DFT results

According to RPBE-D3//r2SCAN+rVV10, adsorbed SiH3(NiPr2) on alpha-quartz SiO2(0001), 9.7 geminal SiOH/nm² (coverage 0.70 per nm², intact) (remark: the same calculation in r2SCAN+rVV10 missed its lab check) has a ΔE_ads (negative means binding) of -0.60 eV.
According to rev-vdW-DF2//r2SCAN+rVV10, HNMe2 adsorbed on amorphous Al2O3 with 7.2 OH per nm² (coverage 0.90 per nm², intact) (remark: not checked against measurements; one small patch, and a learned potential made the glass; the surface is metastable, as it has a lower form) has a ΔE_ads (negative means binding) of -1.38 eV.
At the rev-vdW-DF2//r2SCAN+rVV10 level, N2 adsorbed on Si(100)-(2×1), with one H on each dimer atom (coverage 0.85 per nm², intact) (remark: not checked against measurements) shows a ΔE_ads (negative means binding) of -0.10 eV.
According to HSE06-D3//r2SCAN+rVV10, AlMe2(OiPr) adsorbed on amorphous HfO2 with 6.7 OH per nm² (coverage 0.84 per nm², intact) (remark: not checked against measurements; one small patch, and a learned potential made the glass; counts from the monomer, though the vapour can be largely dimers) has a ΔE_ads (negative means binding) of -2.84 eV.